When C49 TiSi2 (Cmcm) (+1.5% uniaxial strain along [001]) is calculated with HSE06, the DOS near EF (about ±0.2 eV) is 0.202 states/eV per atom, the E_strain is 2.924 meV atom⁻¹ and the tension-positive uniaxial stress is 4.391 GPa.
We ran LDA on hexagonal ZrNi₂Hg₃ (P6/mmm) and found that its DOS near EF (about ±0.2 eV) is 0.719 states/eV per atom.